{"compound": "amorphous In-Ga-Zn oxide (In:Ga:Zn = 1:4:1)", "system": "O atom (neighbours Ga at 1.95 Å (which has 5 O), Ga at 2.10 Å (5 O), In at 2.14 Å (5 O), In at 2.17 Å (6 O); 2.45 Å from the defect) at an O vacancy (charge 0; the missing O was bonded to 1 In, 2 Ga and 1 Zn; nearest metals Ga at 1.5 Å, Zn at 1.7 Å, Ga at 2.3 Å, In at 2.3 Å and Ga at 3.5 Å)", "method": "r2SCAN ΔSCF", "remark": "not checked against measurements; a learned potential made the glass", "ΔBE(O 1s) relative to the O mean in the defect-free film [eV]": 0.25}
{"compound": "unimolecular decomposition of WClBr4(g) to WClBr3(g) and Br(g)", "method": "CCSD(T)//ωB97X-D3(BJ)", "remark": "not checked against measurements; some of this molecule's thresholds have a large triples correction", "bond dissociation energy D_0 [eV]": 2.02}
{"compound": "a-SiO2 with 4.1 surface OH sites per nm²", "system": "loss peak (mostly the O-H stretch of hydrogen-bonded OH bonded to Si) in the infrared difference spectrum (after less before, reacting groups only, field normal to the surface, 20 cm-1 line width) of the step O-H* + (O)2MoCl3* → (O)3MoCl2* + HCl (earlier: MoCl5 binds at O-H and loses Cl as HCl, then the grafted group loses Cl as HCl to another O-H), 1.5 nm² supercell", "method": "r2SCAN+rVV10", "remark": "not checked against measurements; one small patch, and a learned potential made the glass; noisy force constants; the product may have lower forms", "loss of infrared intensity per cell, expressed as that of a single line of equal height [km/mol]": 15}
{"compound": "amorphous phase of In-Ga-Zn-O with 3:2:1 cation stoichiometry", "system": "O atom (bonded to 3 In and 1 Ga at 1.85 to 2.52 Å), no defects, quench #5", "method": "HSE06 on r2SCAN geometries", "remark": "such values missed their lab check; a learned potential made the glass", "NQCC C_Q for ¹⁷O [MHz]": 3.16}
{"compound": "OZn", "space_group": "P6_3mc", "system": "wurtzite-type, uniaxial deformation normal to (10-10) without Poisson relaxation", "method": "RPBE", "true stress in tension at 1.2% strain [GPa]": 2.04, "true stress in tension at 3% strain [GPa]": 5.11, "true stress in tension at 6% strain [GPa]": 9.81, "true stress in tension at 9% strain [GPa]": 13.9, "true stress in tension at 12% strain [GPa]": 17.0, "true stress in tension at 13.5% strain [GPa]": 17.8}
{"compound": "regular Sn-Al bond with added 2 H near the interface of amorphous Al2O3 on SnO(001)", "system": "depth in SnO = 0.7 Å, relative to interface 1", "method": "HISS", "remark": "one site in one model; shallow levels aren't counted; the passivant doesn't stay bonded at the defect; the defect moves or rebonds away from this site", "thermodynamically stable charge state for all Fermi levels in the SnO gap [e]": 2}
{"compound": "bare TiN (100) substrate", "system": "surface Ti atom (bonded to 5 N, and to O of the adsorbate; 0.3 Å above the adsorbate-free surface's top heavy atom) beside intact adsorbed MoOCl4, surface concentration Γ = 0.86 nm⁻²", "method": "RPBE ΔSCF on r2SCAN+rVV10 geometries", "remark": "its lab check passed, but had no case like this; partly dissociated, with a bond stretched by over 18%; may be in another magnetic state; its calibration, in a metal, may not carry over; may include a change of magnetic state", "BE(Ti 2p3/2) relative to the Fermi edge with single-line experimental calibration [eV]": 455.03}
{"compound": "AlN", "system": "complex of a carbon-on-nitrogen substitution and a titanium-on-aluminum substitution, charge -1, spin 1/2, about Cs symmetry, nucleus: Al with 4 N at 1.85 to 1.90 Å, 3.14 Å from the atom with the most spin, mean of 2 alike", "method": "HSE06", "remark": "the isotropic part lacks core polarization", "principal ²⁷Al hyperfine coupling of smallest magnitude [MHz]": 7.49, "intermediate-magnitude principal value of the ²⁷Al hyperfine tensor [MHz]": 8.54, "largest-magnitude principal value of the ²⁷Al hyperfine tensor [MHz]": 10.3}
{"compound": "reaction AlH3(N(CH3)3)* → AlH2(N(CH3)3)* + H* on Al-terminated RuAl(100) precovered with 3.1 (Cp) per nm²", "system": "1.61 nm² surface supercell", "method": "r2SCAN+rVV10//rev-vdW-DF2", "remark": "the same calculation in rev-vdW-DF2 missed its lab check on clean surfaces' barriers; the clean surface's cell may differ in width", "coverage-induced shift of the transition-state energy from its clean-surface value, both relative to the gas phase [eV]": 1.27}
{"compound": "gaseous Hf(NMe2)(OMe)", "system": "name: (dimethylamido)(methoxo)hafnium", "method": "binary-encounter-Bethe (BEB) theory on G0W0 levels//ωB97X-D3(BJ)", "remark": "not checked against measurements", "total EI cross section (8 eV) [Å²]": 1.12, "total EI cross section (10 eV) [Å²]": 2.39, "total EI cross section (12 eV) [Å²]": 3.72, "total EI cross section (15 eV) [Å²]": 5.85, "total EI cross section (20 eV) [Å²]": 9.86, "total EI cross section (30 eV) [Å²]": 15.2}
{"compound": "4H-SiC", "space_group": "P63mc", "system": "As on Si's site next to vanadium (V, which isn't a vacancy) on Si's site, 4H polytype, charge 0, spin 1, on the hexagonal site of Si and the quasi-cubic site of Si, about Cs symmetry, nucleus: Si with 4 C at 1.84 to 1.90 Å, 3.1 Å from the atom with the most spin, mean of 2 alike", "method": "PBEsol on HSE06 geometries", "Voronoi spin population of the atom [electrons]": 0.012}
{"compound": "AbC AcB-stacked PtSSe on PtS2, with PtSSe ordered S-Pt-Se from the bottom", "system": "atomic planes listed from the bottom, A/B/C for anions, layers strained to share one in-plane unit cell", "method": "rev-vdW-DF2", "remark": "not checked against measurements", "electrostatic potential jump from the vacuum below to the vacuum above [mV]": 794.2, "interlayer shear mode frequency in the rigid-layer approximation [cm-1]": 20.2, "layer-breathing mode (LBM) frequency for rigid layers [cm-1]": 30.4}
{"compound": "GaInO4Zn", "space_group": "P2/m", "system": "complex of a lithium-on-zinc substitution and the fluorine interstitial, Ga and Zn ordered in rows, charge +1, spin 3/2, about C1 symmetry, nucleus: O with 2 Ga at 1.83 to 2.05 Å and 1 Zn at 2.21 Å, with the most spin", "method": "DD-PBE0 on HSE06 geometries", "¹⁷O isotropic hyperfine coupling constant [MHz]": -15.8, "anisotropic part b of the ¹⁷O hyperfine interaction (A∥ = a_iso + 2b) [MHz]": -34.2, "nuclear quadrupole coupling constant of ¹⁷O [MHz]": -10.0, "Voronoi spin population of the atom [electrons]": 0.647}
{"compound": "gas-phase dissociative ionization e⁻ + ScCl3(py) → ScCl3⁺ + pyridine + 2 e⁻", "system": "py: pyridine", "method": "PBE0-D3(BJ)//ωB97X-D3(BJ)", "remark": "not checked against measurements", "thermochemical threshold at 0 K [eV]": 12.45}
{"compound": "atomic Cl adsorbed on Ni/Si-terminated NiSi(111) precovered with 2.6 H per nm²", "system": "1.16 nm² cell", "method": "r2SCAN+rVV10//rev-vdW-DF2", "remark": "the same calculation in rev-vdW-DF2 missed its lab check on clean surfaces; the layer rearranges into a higher form than its reference, and a lower one may exist", "binding energy to the surface (negative if bound) [eV]": -3.58, "coverage-induced change in adsorption energy from the clean surface (positive if weaker) [eV]": 0.40}
{"compound": "monoclinic O2Zr", "space_group": "P2_1/c", "system": "scandium-on-zirconium substitution", "method": "HSE06", "shortest Sc–O bond length, q = +1 [Å]": 2.07, "displacement of Sc from the lattice site in charge state +1 [Å]": 0.21}